First-principles data

1. Au2CuSbTe4 [I-42m], element: Te: r2SCAN+rVV10, harmonic softest optical mode frequency at the Γ point (r2SCAN, negative for an unstable mode) 29 cm⁻¹, highest Γ-point phonon frequency without LO-TO splitting (r2SCAN) 175 cm⁻¹, lowest r2SCAN vibrational frequency among modes that double the unit cell (negative for an imaginary mode) 17 cm⁻¹, r²SCAN minimum phonon frequency (negative if imaginary, otherwise set to 0) 0 cm⁻¹, phonon cutoff frequency from r2SCAN 180 cm⁻¹, average phonon frequency ⟨ω⟩ calculated with r2SCAN 100 cm⁻¹
2. Mg2IrSn intermetallic [P6_3/mmc]: r2SCAN meta-GGA K0 103 GPa